{"compound": "Ge(100)(2×1) with two H atoms per dimer (one on each Ge)", "system": "etch step (*Ge)2Ge(OH)2 + H2O(g) + NH3(g) → (*Ge)Ge(OH)3 + *GeH + NH3(g) (H2O breaking the Ge-Ge back bond, with NH3 as the proton's relay; once the site has reacted with 1 H2O), 1.28 nm² cell", "method": "r²SCAN+rVV10", "remark": "the saddle covers only a later part of the step", "Ge-O distance at the transition state (a bond that the reaction forms) [Å]": 1.78, "N-H distance at the transition state (a bond that the reaction forms) [Å]": 1.01, "Ge-H distance at the transition state (a bond that the reaction forms) [Å]": 1.72, "scissile O–H bond length in the transition structure [Å]": 2.65, "scissile N–H bond length in the transition structure [Å]": 1.54, "TS bond distance of the Ge–Ge bond cleaved in the reaction [Å]": 3.87}